Computed values

We ran r2SCAN meta-GGA on a Ga-for-Pb substitution (next to 1 S and 5 Te) in Pb$_6$STe$_5$ (space group P-1) (1 in 12) and found that its lattice parameter along the a axis is 4.513 Å, its unit-cell parameter b is 7.941 Å, its unit cell dimension c is 11.95 Å, its mean dopant-site bond length (CN = 6) is 3.147 Å and its ΔV$_{atom}$/V$_{atom}$ is -0.726 %.

When neutral Pt on the Ga site (site 1 of 3) in Ga$_4$Pt$_3$RuY$_2$ (space group P-4m2) (30-atom cell) is calculated with BEEF-vdW, the density of states within about 0.4 eV of the Fermi energy is 0.495 states/eV per atom.

When MoFeLiO$_4$Cl (space group P2$_1$/m) is calculated with HSE06 hybrid DFT, the computed ε(lowest unoccupied) − ε(highest occupied) is 2.652 eV and the maximum site-projected spin moment is 3.541 μ_B.

We ran HSE06 hybrid DFT on Pb3Se2Br2 (space group P-1) and found that its computed E$_g$ is 1.8 eV. In experiments on Pb3Se2Br2 (cubic), the band gap is 1.48 eV.

When a Ba-for-K substitution in Cu$_4$KS$_3$ (space group P4/mmm) (1 in 4) is calculated with PET-OMat-S (machine-learned potential), the substitutional energy is -1.7 eV.

We ran r2SCAN+SOC on a (001)-oriented surface of Rh$_2$Ir (space group I4$_1$/amd) (22.8 Å film) and found that its vacuum work function is 5.3 eV.

We ran PET-OMat-S (machine-learned potential) on a (001)-oriented surface of Ni$_2$TiHf$_2$ (space group Immm) (12.6 Å film) and found that its specific surface energy is 1.7 J/m^2.

We ran HSE06 hybrid DFT on NiSbO$_4$ (space group I4$_1$md) (remark: doubtful: it includes the strain energy of another functional's geometry) and found that its heat of formation is -1.2 eV atom⁻¹.

We ran r2SCAN meta-GGA on Pd$_{12}$RhCo$_2$ (space group C2/m) and found that its theoretical density is 11.48 g/cm3, its average nearest-neighbor distance ⟨d$_{NN}$⟩ is 2.677 Å, its lattice parameter along the a axis is 4.727 Å, its unit-cell parameter b is 8.191 Å, its unit cell dimension c is 11.30 Å and its interaxial angle β in the conventional cell is 97.96 deg.

We ran HSE06 hybrid DFT on an Au-for-Zn substitution (site 3 of 3) in Zn$_3$PdSr$_4$ (space group Pmm2) (1 in 12) and found that its density of states within about 0.4 eV of the Fermi energy is 0.572 states/eV per atom.

We ran r2SCAN+D3(BJ)-ATM on a (001)-oriented surface of InSc$_2$N (space group Cmcm) (4.5 Å film) and found that its specific surface energy is 1.3 J/m^2.

When a sheet of AgCuS6 (space group C2/m) (1 layer) is calculated with r2SCAN+D3(BJ) (remark: doubtful: the cell's symmetry or starting geometry may have kept it from a lower structure), the energy of cleavage is 0.4 J/m^2.

We ran DFT (PBEsol) on a (100)-oriented surface of B$_5$P$_2$AsSb$_2$ (space group C2) (15.3 Å film) and found that its ionisation energy is 4.8 eV.

We ran HSE06 hybrid DFT on a (100)-oriented film of Sn$_4$CoMn (about 10 Å thick, with Pb for the outermost Sn) and found that its density of states within about 0.2 eV of the Fermi energy is 0.375 states/eV per atom, its spin polarisation near the Fermi level is -21.30 % and its maximum site-projected spin moment is 4.101 μ_B.

When a (110)-oriented surface of Sn$_4$MnTe$_5$ (space group I4) (13.8 Å film) is calculated with r2SCAN meta-GGA (remark: not the ground state), the ionisation energy is 4.4 eV.

We ran PET-MAD-S 1.6 (machine-learned potential) on C substituting for Ge (next to 2 Ge and 2 Si) in SiGe (space group P-4m2) (1 in 32) and found that its substitutional energy is 1.8 eV.